Calculated properties

ZnSnCl6 (R-3, #148) by DFT (LDA) => lowest optical phonon at the zone centre (negative if imaginary) 71.17 cm⁻¹